Within r2SCAN+rVV10, Cs3Tl2Br9 (space group P-3m1) is found to have an EFG Vzz (Tl) of 12.5 ×10²¹ V/m² and an EFG asymmetry (Tl) of 0.00.
Sc4CuGaO (space group Cmcm) was studied in DFT (r2SCAN), where its EFG Vzz (Cu) equals 10.5 ×10²¹ V/m², its EFG asymmetry (Cu) equals 0.01, its absolute value of the nuclear quadrupole coupling constant of copper equals 55.6 MHz, its highest ν_NQR(Cu) equals 27.8 MHz, its EFG Vzz (Ga) equals 0.97 ×10²¹ V/m² and its EFG asymmetry (Ga) equals 0.26.
C10H13IO5S (space group P-1) was studied in r2SCAN+rVV10, where its EFG Vzz (S) equals -19.8 ×10²¹ V/m², its EFG asymmetry (S) equals 0.35, its absolute value of the nuclear quadrupole coupling constant of sulfur equals 33.2 MHz, its highest ν_NQR(S) equals 17.0 MHz, its EFG Vzz (I) equals -54.9 ×10²¹ V/m² and its EFG asymmetry (I) equals 0.11.
Within DFT (r2SCAN), CaY2ScSe4 (space group P2/m) is found to have an EFG Vzz (Ca) of -0.14 ×10²¹ V/m², an EFG asymmetry (Ca) of 0.18, an absolute value of the nuclear quadrupole coupling constant of calcium of 0.141 MHz, a highest ν_NQR(Ca) of 0.030 MHz, an EFG Vzz (Sc) of 0.18 ×10²¹ V/m² and an EFG asymmetry (Sc) of 0.88.
Within DFT (r2SCAN), Eu2Os2Si2B (space group C2/m) is found to have an EFG Vzz (B) of -2.33 ×10²¹ V/m², an EFG asymmetry (B) of 0.27, an absolute value of the nuclear quadrupole coupling constant of boron of 2.29 MHz and a highest ν_NQR(B) of 1.16 MHz.
BaFe2Nb4O14 (space group P-1) was studied in r2SCAN+U, where its EFG Vzz (Ba) equals 21.3 ×10²¹ V/m², its EFG asymmetry (Ba) equals 0.74, its absolute value of the nuclear quadrupole coupling constant of barium equals 121 MHz, its highest ν_NQR(Ba) equals 66.0 MHz, its EFG Vzz (Fe) equals 1.19 ×10²¹ V/m² and its EFG asymmetry (Fe) equals 0.65.
Within r2SCAN+rVV10, KIn3Br4 (space group P2/c) is found to have an EFG Vzz (K) of -1.03 ×10²¹ V/m², an EFG asymmetry (K) of 0.34, an absolute value of the nuclear quadrupole coupling constant of potassium of 1.50 MHz and a highest ν_NQR(K) of 0.763 MHz.
Within DFT (r2SCAN), RbSi3BO8 (space group C2) is found to have an EFG Vzz (Rb) of 3.85 ×10²¹ V/m², an EFG asymmetry (Rb) of 0.91, an absolute value of the nuclear quadrupole coupling constant of rubidium of 12.4 MHz, a highest ν_NQR(Rb) of 7.01 MHz, an EFG Vzz (B) of 0.11 ×10²¹ V/m² and an EFG asymmetry (B) of 0.85.
Within DFT (r2SCAN), Ba2Ho(BO3)2Cl (space group P21/m) is found to have an EFG Vzz (Cl) of -1.34 ×10²¹ V/m², an EFG asymmetry (Cl) of 0.76, an absolute value of the nuclear quadrupole coupling constant of chlorine of 2.65 MHz and a highest ν_NQR(Cl) of 1.45 MHz.
Within DFT (r2SCAN), Sr2Mg4Zn3Ga (space group P-4m2) is found to have an EFG Vzz (Sr) of 0.96 ×10²¹ V/m², an EFG asymmetry (Sr) of 0.65, an absolute value of the nuclear quadrupole coupling constant of strontium of 7.12 MHz, a highest ν_NQR(Sr) of 1.14 MHz, an EFG Vzz (Ga) of -5.07 ×10²¹ V/m² and an EFG asymmetry (Ga) of 0.00.
Within DFT (r2SCAN), RuIr6Ga (space group P4/mmm) is found to have an EFG Vzz (Ru) of -1.36 ×10²¹ V/m², an EFG asymmetry (Ru) of 0.00, an absolute value of the nuclear quadrupole coupling constant of ruthenium of 15.1 MHz, a highest ν_NQR(Ru) of 4.54 MHz, an EFG Vzz (Ga) of 0.25 ×10²¹ V/m² and an EFG asymmetry (Ga) of 0.00.
Within DFT (r2SCAN), K2MgU3O11 (space group R-3c) is found to have an EFG Vzz (K) of 0.31 ×10²¹ V/m², an EFG asymmetry (K) of 0.00, an absolute value of the nuclear quadrupole coupling constant of potassium of 0.458 MHz, a highest ν_NQR(K) of 0.229 MHz, an EFG Vzz (Mg) of 0.34 ×10²¹ V/m² and an EFG asymmetry (Mg) of 0.00.
Within DFT (r2SCAN), Cs2AgPdO4 (space group Amm2) is found to have an EFG Vzz (Ag) of -4.93 ×10²¹ V/m² and an EFG asymmetry (Ag) of 0.19.
Within r2SCAN+rVV10, BaAu2BiSb (space group P4/nmm) is found to have an EFG Vzz (Ba) of 1.64 ×10²¹ V/m², an EFG asymmetry (Ba) of 0.00, an absolute value of the nuclear quadrupole coupling constant of barium of 9.33 MHz, a highest ν_NQR(Ba) of 4.67 MHz, an EFG Vzz (Bi) of -50.3 ×10²¹ V/m² and an EFG asymmetry (Bi) of 0.00.
Y5ScAl6 (space group Immm) was studied in DFT (r2SCAN), where its EFG Vzz (Sc) equals -0.43 ×10²¹ V/m², its EFG asymmetry (Sc) equals 0.10, its absolute value of the nuclear quadrupole coupling constant of scandium equals 2.26 MHz and its highest ν_NQR(Sc) equals 0.485 MHz.
Within r2SCAN+rVV10, C16H14CdN6 (space group P2_1/c) is found to have an EFG Vzz (Cd) of 10.0 ×10²¹ V/m² and an EFG asymmetry (Cd) of 0.20.